Simulation summary

| Compound | Theory | Remark | Result |
|---|---|---|---|
| a-Ga0.08Ge0.18Sb0.16Se0.58 | r2SCAN+rVV10 | a learned potential made the glass | density 4.839 g cm⁻³; Young's modulus (Y) 21.0 GPa; ⟨CN⟩ 2.79; average nearest-neighbor bond length 2.506 Å; formation energy relative to the pure elements -0.262 eV/atom |
| amorphous Ge20Ga16Se64 | r2SCAN+rVV10 | a learned potential made the glass | density 4.369 g cm⁻³; Young's modulus (Y) 22.7 GPa; ⟨CN⟩ 2.88; average nearest-neighbor bond length 2.401 Å; formation energy relative to the pure elements -0.354 eV/atom |
| a-Sn0.46Al0.32In0.22O1.73 | r2SCAN+rVV10 | a learned potential made the glass | density 5.806 g cm⁻³; Young's modulus (Y) 135 GPa; average cation coordination 5.51; average nearest-neighbor bond length 2.022 Å; formation energy relative to the pure elements -2.18 eV/atom |
| a-Hf0.85Ba0.15O1.85 | r2SCAN+rVV10 | a learned potential made the glass | density 8.603 g cm⁻³; Young's modulus (Y) 117 GPa; average cation coordination 6.54; average nearest-neighbor bond length 2.245 Å; formation energy relative to the pure elements -3.68 eV/atom |
| a-Ge0.21Si0.06As0.27Te0.46 | a learned potential | - | density 5.000 g cm⁻³; atomic density 31.41 atoms/nm³; ⟨r⟩ 2.872 |
| amorphous silicon aluminum oxynitride (Al/(Si+Al) = 0.33, N/(N+O) = 0.65) | r2SCAN+rVV10 | a learned potential made the glass | density 2.997 g cm⁻³; Young's modulus (Y) 200 GPa; average cation coordination 4.10; average nearest-neighbor bond length 1.765 Å; formation energy relative to the pure elements -1.75 eV/atom |
| a-Ge0.28Si0.14Sb0.26Te0.32 | r2SCAN+rVV10 | a learned potential made the glass | density 5.324 g cm⁻³; Young's modulus (Y) 34.8 GPa; ⟨CN⟩ 3.15; formation energy relative to the pure elements 0.0970 eV/atom |
| a-Hf0.65Ta0.35O2.17 | r2SCAN+rVV10 | a learned potential made the glass | density 8.997 g cm⁻³; Young's modulus (Y) 134 GPa; average cation coordination 6.25; average nearest-neighbor bond length 2.069 Å; formation energy relative to the pure elements -3.47 eV/atom |
| a-Hf0.79Nb0.21O2.1 | r2SCAN+rVV10 | a learned potential made the glass | density 8.297 g cm⁻³; Young's modulus (Y) 136 GPa; average cation coordination 6.34; average nearest-neighbor bond length 2.077 Å; formation energy relative to the pure elements -3.52 eV/atom |
| a-Zn0.4In0.31Sn0.29Ox | r2SCAN+rVV10 | a learned potential made the glass | density 6.462 g cm⁻³; Young's modulus (Y) 108 GPa; average cation coordination 5.24; average nearest-neighbor bond length 2.075 Å; formation energy relative to the pure elements -1.70 eV/atom |
| amorphous hafnium barium aluminum oxynitride (Ba/(Hf+Ba+Al) = 0.17, Al/(Hf+Ba+Al) = 0.12, N/(N+O) = 0.25) | r2SCAN+rVV10 | a learned potential made the glass | density 8.123 g cm⁻³; Young's modulus (Y) 114 GPa; average cation coordination 5.96; average nearest-neighbor bond length 2.249 Å; formation energy relative to the pure elements -3.07 eV/atom |
| amorphous aluminum magnesium boron oxynitride (Mg/(Al+Mg+B) = 0.29, B/(Al+Mg+B) = 0.05, N/(N+O) = 0.08) | r2SCAN+rVV10 | a learned potential made the glass | density 2.988 g cm⁻³; Young's modulus (Y) 135 GPa; average cation coordination 4.39; average nearest-neighbor bond length 1.860 Å; formation energy relative to the pure elements -2.95 eV/atom |
| amorphous silicon calcium oxynitride (Ca/(Si+Ca) = 0.42, N/(N+O) = 0.18) | r2SCAN+rVV10 | a learned potential made the glass | density 2.824 g cm⁻³; Young's modulus (Y) 89.3 GPa; average cation coordination 4.87; average nearest-neighbor bond length 2.050 Å; formation energy relative to the pure elements -2.82 eV/atom |
| amorphous In69Zn15Ga8Sn8 oxide | r2SCAN+rVV10 | a learned potential made the glass | density 6.611 g cm⁻³; Young's modulus (Y) 106 GPa; average cation coordination 5.38; average nearest-neighbor bond length 2.117 Å; formation energy relative to the pure elements -1.76 eV/atom |
| a-In0.79Si0.21O1.6 | r2SCAN+rVV10 | a learned potential made the glass | density 5.964 g cm⁻³; Young's modulus (Y) 96.1 GPa; average cation coordination 5.30; average nearest-neighbor bond length 2.075 Å; formation energy relative to the pure elements -2.05 eV/atom |
| amorphous Y50Nb22Al20La8 oxide | r2SCAN+rVV10 | a learned potential made the glass | density 5.004 g cm⁻³; Young's modulus (Y) 114 GPa; average cation coordination 6.07; average nearest-neighbor bond length 2.182 Å; formation energy relative to the pure elements -3.52 eV/atom |
| W0.76Zr0.24 amorphous alloy | r2SCAN | a learned potential made the glass | density 14.91 g cm⁻³; ⟨CN⟩ 12.7; average nearest-neighbor bond length 2.960 Å; formation energy relative to the pure elements 0.329 eV/atom |
| a-Ge–Se–S (40 at.% Ge, 40 at.% Se and 20 at.% S) | r2SCAN+rVV10 | a learned potential made the glass | density 4.075 g cm⁻³; Young's modulus (Y) 23.5 GPa; ⟨CN⟩ 2.74; average nearest-neighbor bond length 2.365 Å; formation energy relative to the pure elements -0.200 eV/atom |
| a-Ta0.54Al0.32Si0.09Hf0.05O2.11 | r2SCAN+rVV10 | a learned potential made the glass | density 6.090 g cm⁻³; Young's modulus (Y) 99.4 GPa; average cation coordination 5.15; average nearest-neighbor bond length 1.908 Å; formation energy relative to the pure elements -3.09 eV/atom |
| Fe0.55Ti0.2B0.25 amorphous alloy | r2SCAN | a learned potential made the glass | density 6.467 g cm⁻³; ⟨CN⟩ 11.9; average nearest-neighbor bond length 2.495 Å; formation energy relative to the pure elements -0.117 eV/atom |
| amorphous Hf40Y23Al21Zr16 oxynitride with 7% N | r2SCAN+rVV10 | a learned potential made the glass | density 6.836 g cm⁻³; Young's modulus (Y) 143 GPa; average cation coordination 6.00; average nearest-neighbor bond length 2.123 Å; formation energy relative to the pure elements -3.51 eV/atom |
| a-Ge0.09Te0.19Se0.72 | r2SCAN+rVV10 | a learned potential made the glass | density 4.572 g cm⁻³; Young's modulus (Y) 14.6 GPa; ⟨CN⟩ 2.24; average nearest-neighbor bond length 2.460 Å; formation energy relative to the pure elements 0.0184 eV/atom |
| Ti0.55Ta0.35Co0.1 amorphous alloy | r2SCAN | a learned potential made the glass | density 9.386 g cm⁻³; ⟨CN⟩ 12.5; average nearest-neighbor bond length 2.889 Å; formation energy relative to the pure elements 0.0849 eV/atom |
| a-In0.5Sn0.5Ox | r2SCAN+rVV10 | a learned potential made the glass | density 6.786 g cm⁻³; Young's modulus (Y) 115 GPa; average cation coordination 5.78; average nearest-neighbor bond length 2.111 Å; formation energy relative to the pure elements -1.77 eV/atom |
| a-Ge0.23As0.19Se0.58 | r2SCAN+rVV10 | a learned potential made the glass | density 4.253 g cm⁻³; Young's modulus (Y) 17.2 GPa; ⟨CN⟩ 2.65; average nearest-neighbor bond length 2.407 Å; formation energy relative to the pure elements -0.126 eV/atom |
| a-Si0.39Sb0.1Te0.51 | r2SCAN+rVV10 | a learned potential made the glass | density 4.398 g cm⁻³; Young's modulus (Y) 23.2 GPa; ⟨CN⟩ 2.88; average nearest-neighbor bond length 2.548 Å; formation energy relative to the pure elements 0.0476 eV/atom |
| a-Si0.54Ba0.34P0.12O1.72 | r2SCAN+rVV10 | a learned potential made the glass | density 3.724 g cm⁻³; Young's modulus (Y) 56.5 GPa; average cation coordination 5.34; average nearest-neighbor bond length 2.220 Å; formation energy relative to the pure elements -3.07 eV/atom |
| amorphous Zr55Ni25P11Ti9 | r2SCAN | a learned potential made the glass | density 6.639 g cm⁻³; ⟨CN⟩ 12.0; average nearest-neighbor bond length 2.954 Å; formation energy relative to the pure elements -0.453 eV/atom |
| amorphous aluminum hafnium oxynitride (Hf/(Al+Hf) = 0.26, N/(N+O) = 0.23) | r2SCAN+rVV10 | a learned potential made the glass | density 5.275 g cm⁻³; Young's modulus (Y) 177 GPa; average cation coordination 4.84; average nearest-neighbor bond length 1.924 Å; formation energy relative to the pure elements -2.87 eV/atom |
| amorphous Hf59La22Al19 oxide | r2SCAN+rVV10 | a learned potential made the glass | density 7.572 g cm⁻³; Young's modulus (Y) 116 GPa; average cation coordination 6.03; average nearest-neighbor bond length 2.163 Å; formation energy relative to the pure elements -3.65 eV/atom |
| amorphous Si54Al34P12 oxide | r2SCAN+rVV10 | a learned potential made the glass | density 2.410 g cm⁻³; Young's modulus (Y) 75.6 GPa; average cation coordination 4.06; average nearest-neighbor bond length 1.660 Å; formation energy relative to the pure elements -2.95 eV/atom |
| 20.7Al2O3–35.9HfO2–17.2Y2O3–26.2SrO glass (mol%) | r2SCAN+rVV10 | a learned potential made the glass | density 5.576 g cm⁻³; Young's modulus (Y) 102 GPa; average cation coordination 5.72; average nearest-neighbor bond length 2.189 Å; formation energy relative to the pure elements -3.55 eV/atom |